Calculations on Mg_6 cluster on the clean GaAs(110) surface (lowest-lying isomer found, unreacted with the support) with rev-vdW-DF2 (remark: the same calculation in r2SCAN+rVV10 missed its lab check; the flat form isn't level) yield a binding energy per atom against isolated adatoms (positive if bound) of 0.04 eV, an energy to detach one atom as an isolated adatom of 0.00 eV, an energy per atom relative to the bulk metal of 0.04 eV, a binding energy per atom against free atoms (positive if bound) of 1.33 eV and an energy to split into adsorbed clusters of 3 and 3 atoms of 0.21 eV.
Calculations on an ordered monolayer of the alcohol C8H18O (R-OH → RO* + H*, R = octyl, H* on a surface anion) on bare GaN(10-10) (2.43 molecules per nm², 2 per cell) with optB88-vdW on rev-vdW-DF2 geometries (remark: not checked against measurements) yield a reaction energy per molecule (from the uncoated surface and the gas, negative if favourable) of -3.26 eV.
With HISS, we obtain for As on Si's site near the interface of pseudomorphic Si0.75Ge0.25 on Si(001) (2.1 Å into the Si₀.₇₅Ge₀.₂₅ from interface 1, site bonded to 4 Si) (remark: one site in one model; shallow levels aren't counted) a stable charge across the gap of Si0.75Ge0.25 of 1 e.
With r2SCAN+rVV10, we obtain for a loss peak (mostly the antisymmetric N-H stretch of weakly hydrogen-bonded NH2 bonded to Si) in the infrared difference spectrum (after less before, reacting groups only, field normal to the surface, 20 cm-1 line width) of the step N-H* + Si(nPr)(OMe)3 → N-Si(nPr)(OMe)2* + MeOH on β-Si₃N₄(0001) with surface densities of 6.0 nm⁻² for NH₂ and 6.0 nm⁻² for NH (slab model with a cell area of 1.5 nm²) (remark: not checked against measurements; the product may have lower forms) an infrared intensity lost (per cell, as that of one line of the same height) of 6.5 km/mol.
Calculations on gaseous SnCl4(PMe3) (name: tetrachloro(trimethylphosphine)tin) with binary-encounter-Bethe (BEB) theory on G0W0 levels//ωB97X-D3(BJ) (remark: not checked against measurements) yield an electron-impact ionization rate coefficient (Maxwellian electrons, kT = 2 eV) of 6.8e-16 m³/s, an electron-impact ionization rate coefficient (Maxwellian electrons, kT = 3 eV) of 6.1e-15 m³/s, an electron-impact ionization rate coefficient (Maxwellian electrons, kT = 5 eV) of 4.2e-14 m³/s and an electron-impact ionization rate coefficient (Maxwellian electrons, kT = 10 eV) of 2.2e-13 m³/s.
With ωB97X-D3(BJ), we obtain for the gas-phase oxidative addition Ir(EtCp)(CO) + SiH2Cl2 → IrH(SiHCl2)(EtCp)(CO) a Hirshfeld charge on the Ir in the first reactant of 0.02 e, a Si-H distance (reacting bond in the second reactant) of 1.47 Å, a Si-H Mayer bond order (reacting bond in the second reactant) of 0.94 and a Hirshfeld charge on the Si in the second reactant of 0.35 e.
With PBEsol, we obtain for Sn_3 cluster on the clean ZrN(100) surface (lowest-lying isomer found, unreacted with the support) (remark: the same calculation in r2SCAN+rVV10 missed its lab check; the program warned about an electronic state) a binding energy per atom against free atoms (positive if bound) of 3.71 eV.
With harmonic transition-state theory on rev-vdW-DF2, we obtain for the reaction Si2H6* → SiH3SiH2* + H* on Ir(211) precovered with 1.6 hfac per nm² (1.82 nm² cell, hfac: hexafluoroacetylacetonate) (remark: this method missed its lab check on clean surfaces' barriers; any barrier to entering the layer is left out) a log10 of the reaction probability per collision from the gas (300 °C, if the layer doesn't block it) of -2.7.
Calculations on Si-doped GaSb (F-43m, 2.7×10²⁰ cm⁻³, 1.56% of Ga sites substituted) (neutral dopants periodically arranged on sites of -43m symmetry, undoped lattice constants from r2SCAN+rVV10) with r2SCAN (remark: not checked against measurements) yield a mean nearest-neighbor distance of Si of 2.622 Å, a displacement of Si from the lattice site of 0.00 Å and a mean nearest-neighbor distance of the replaced atom in the undoped host of 2.643 Å.
Calculations on wurtzite-structure Al₀.₆₇Sc₀.₃₃N containing 2.08 at.% magnesium and 2.08 at.% silicon relative to total cations (0 GPa, Al₃₀Sc₁₆SiMgN₄₈ quasirandom supercell, single configuration, one polar domain) with r2SCAN+rVV10 (remark: not checked against measurements) yield an elastic constant C11 of 310 GPa, an elastic constant C12 of 149 GPa, an elastic constant C13 of 133 GPa, an elastic constant C33 of 208 GPa and an elastic constant C44 of 101 GPa.
Calculations on the aqueous [Zr(H₂PO₄)₂(H₂O)₆]²⁺ ion (square antiprismatic, singlet, ligand bound by 2 phosphoryl O, protonated at phosphoryl O ×4; ligand, in any protonation state: phosphate) with ωB97M-V/SMD//B3LYP-D4 with no outer waters yield an intrinsic atomic orbital charge on Zr of 1.83 e, a mean intrinsic atomic orbital charge per H2PO4 ligand of -0.51 e, a mean intrinsic atomic orbital charge per water ligand of 0.20 e and an intrinsic atomic orbital charge on the most positive H of 0.450 e.
Calculations on a gain peak (mostly the antisymmetric deformation of CH3 bonded to N) in the infrared difference spectrum (after less before, reacting groups only, field normal to the surface, 20 cm-1 line width) of the step Hf(NEtMe)4 → Hf(NEtMe)3* + NEtMe* on bare buckled-dimer Si(100)-p(2×2) surface (slab model with a cell area of 1.2 nm²) with r2SCAN+rVV10 (remark: the product may have lower forms) yield a harmonic wavenumber of 1448 cm-1.
With r2SCAN with a full core hole, we obtain for an O atom (of a hydroxyl; neighbours Ga at 1.86 Å (which has 4 O), In at 2.09 Å (6 O); H at 1.034 Å; 1.03 Å from the defect) at interstitial H (charge +1; as a hydroxyl; nearest metals Ga at 2.5 Å, Ga at 2.5 Å, In at 2.6 Å, Ga at 2.7 Å and In at 3.1 Å) in amorphous oxide with a metal composition of In:Ga:Zn = 2:2:1 (smeared by 1 eV, energy axis anchored to the peak position measured for ZnO) (remark: such values missed their lab check; a learned potential made the glass) an onset of the O K-edge absorption (where the cross-section reaches 0.25 Mb) of 533.38 eV, a centroid of the O K-edge absorption (over 528 to 548 eV) of 539.79 eV, a peak energy of the O K-edge absorption (1st of 4 peaks) of 534.7 eV, a peak energy of the O K-edge absorption (2nd of 4 peaks) of 537.4 eV, a peak energy of the O K-edge absorption (3rd of 4 peaks) of 540.3 eV and a peak energy of the O K-edge absorption (4th of 4 peaks) of 542.9 eV.
With ωB97X-D3(BJ), we obtain for the product complex of the gas-phase oxygen transfer WCp2 + N2O → WOCp2 + N2 (on the triplet surface) an entropy at 298 K and 1 bar relative to the separated reactants of -77.3 J/(mol K), a total Hirshfeld charge on the first reactant's atoms of 0.37 e and a net spin population on the first reactant's atoms of 1.92.
Calculations on vacancy-compensated Lu-doped Pca2₁ ZrO₂, Lu on 6.25% of cation sites and vacancies on 1.56% of O sites (biaxially strained (-2%) (111) film, single Zr₃₀Lu₂O₆₃ SQS, coherent polarization reversal through the tetragonal structure) with r2SCAN (remark: the same calculation in r2SCAN+rVV10 missed its lab check; probably an upper bound; real films switch at far lower fields) yield an intrinsic coercive field from the path's steepest slope (forward) of 6.5 MV/cm and an intrinsic coercive field from the path's steepest slope (backward) of 5.8 MV/cm.
With r2SCAN, we obtain for Al₃Ta (I4/mmm) (D0₂₂ lattice strained normal to the (100) plane, in-plane lattice parameters held fixed) a volume change (at 1.2% tensile strain) of 1.2 %, a volume change (at 3% tensile strain) of 3.0 %, a volume change (at 6% tensile strain) of 6.0 %, a volume change (at 9% tensile strain) of 9.0 %, a volume change (at 12% tensile strain) of 12.0 % and a volume change (at 15% tensile strain) of 15.0 %.
Calculations on the silver interstitial (Agᵢ) in Aurivillius-phase Ta₂Bi₂SrO₉ (Cmc2₁) with DD-RSH-CAM (remark: a lower state may be missing; a charge may not be stable; this method missed its lab check on levels) yield a zero phonon line (electron capture at charge +2) of 3.11 eV, a relaxation energy (electron capture at charge +2) of 1.49 eV, a mean phonon energy (electron capture at charge +2) of 56 meV, a classical barrier to nonradiative capture (electron capture at charge +2) of 0.44 eV, an emission peak if radiative (electron capture at charge +2) of 1.62 eV and an emission width at 300 K (electron capture at charge +2) of 0.77 eV.
Calculations on one impact of a neutral 50 eV Ar atom on α-quartz SiO₂(0001) with 9.7 geminal silanols per nm² after 9.7 OH per nm² were exchanged for F (perpendicular incidence, path 1.19 Å from F lying 1.3 Å above the top and 1.39 Å from Si lying at the top itself, slab temperature 0 K, depths referenced to the highest host atom, positive downward) with r2SCAN molecular dynamics (remark: one trajectory, not a mean) yield a kinetic energy of the slab (at 28.3 fs) of 9.68 eV, a kinetic energy of the slab (at 34.3 fs) of 11.76 eV, a kinetic energy of the slab (at 39 fs) of 19.27 eV, a kinetic energy of the slab (at 81.8 fs) of 18.77 eV, a kinetic energy of the slab (at 204.6 fs) of 14.99 eV and a kinetic energy of the slab (at 322.2 fs) of 13.42 eV.
Calculations on the dissociation of adsorbed NH₃ into NH₂* and H* on Ru(101̄5) carrying 0.6 p-cymene per nm² (1.69 nm² cell, cymene: p-cymene) with harmonic transition-state theory on RPBE//rev-vdW-DF2 (remark: the barrier may be too high, as the path starts above the reactants' lowest state; the search may have missed a lower arrangement of the layer; any barrier to entering the layer is left out) yield a log10 of the reaction probability per collision from the gas (300 °C, if the layer doesn't block it) of -4.3.
With r2SCAN, we obtain for manganese at the Σ5 (001) twist grain boundary in body-centered cubic molybdenum (A = 0.99 nm² per solute) (remark: only its sign was checked against measurements) a Rice-Wang change in the work of separation per solute atom (negative if embrittling) (solute at its most stable site on either fracture surface) of -0.73 eV and a change in the work of separation per area (solute at its most stable site on either fracture surface) of -0.12 J/m².
With r2SCAN, we obtain for the carbon interstitial (Cᵢ) in Zr (P6₃/mmc) (lowest-energy site, C coordinated by 6 Zr) a vibrational energy ħω of C in the fixed host (lowest of three modes) of 65 meV, a vibrational energy ħω of C in the fixed host (middle of three modes) of 66 meV and a vibrational energy ħω of C in the fixed host (highest of three modes) of 66 meV.
Calculations on the reaction SiH3* → SiH2* + H* (further dissociation; following SiH3(NiPr2) → SiH3* + NiPr2*; the grafted Si is bonded to one O of the surface) on bare anatase TiO2(101) (1.16 nm² cell) with RPBE//r2SCAN+rVV10 (remark: not checked against measurements) yield a reaction energy of 0.78 eV and a reaction energy (to the product, at the best site found) of 0.59 eV.
With r2SCAN+rVV10+SOC, we obtain for chromium adatom on a single layer of InSe in vacuum, with no substrate (remark: such values missed their lab check) a transition level above valence band (+2/+1) of -0.45 eV, a transition level below conduction band (+2/+1) of 2.50 eV, a transition level relative to the vacuum level (+2/+1) of -6.69 eV, a transition level above valence band (+1/0) of 1.27 eV, a transition level below conduction band (+1/0) of 0.78 eV and a transition level relative to the vacuum level (+1/0) of -4.97 eV.
With rev-vdW-DF2, we obtain for HI* dissociation into H* and I* on Cl-covered Rh(111) (7.0 Cl atoms nm⁻²) (periodic surface cell of 1.01 square nanometres) a I-H distance in the transition state (breaking bond) of 1.71 Å, a magnitude of the transition state's imaginary frequency (rigid slab) of 484 cm-1, a net Bader charge on the adsorbate in the transition state of 0.22 e and a zero-point correction to the forward barrier of -0.05 eV.